DFT results

rhombohedral In3Ga2N5 (space group R3m), sulfur replacing nitrogen (site 3 of 5), x_S = 6.67% by r²SCAN → calculated gap between filled and empty levels 0.000 eV, calculated widest gap near the Fermi level 0.210 eV
orthorhombic In3PAsSb (space group Pmm2), neutral antimony-on-arsenic antisite (site 1 of 2), supercell of 24 atoms by vdW-DF → calculated gap between filled and empty levels 0.000 eV
monoclinic Ge3Sb2Se2Te4 (space group Cm), neutral antimony-on-selenium antisite (site 1 of 2), supercell of 33 atoms by DFT-LDA → calculated gap between filled and empty levels 0.000 eV
orthorhombic Hf3Pd4Bi2Sb2 (space group Fmm2), neutral palladium vacancy, supercell of 33 atoms by M06-SX → calculated gap between filled and empty levels 0.169 eV
orthorhombic CsCuSe4 (space group P212121), neutral copper interstitial, supercell of 48 atoms by vdW-DF3-opt1 → calculated gap between filled and empty levels 0.000 eV
monoclinic Pt3SnSeS7 (space group Cm), gold replacing platinum (site 3 of 3), x_Au = 16.7% by rVV10 → calculated gap between filled and empty levels 0.000 eV
La5Y3S8 (space group R-3m), neutral Y vacancy, 32-atom cell by r²SCAN → calculated gap between filled and empty levels 0.000 eV
trigonal Ga6P2AsSb3 (space group P3m1) by TPSS → calculated gap between filled and empty levels 0.000 eV